DFT results

N in an interstitial position neighboring N in an interstitial position (N_i–N_i) in monoclinic HfO2 (charge 0, atom: N with 1 N at 1.14 Å and 3 Hf at 2.26 to 2.88 Å, part of the defect) was studied in r²SCAN, where its QTAIM atomic charge of N in the ground state equals -0.18 e.